trigonal Al2 In2 N3 P1(11-20) (space group P3m1), d_slab = 8.5 Å; r2SCAN meta-GGA; ionization energy 4.7 eV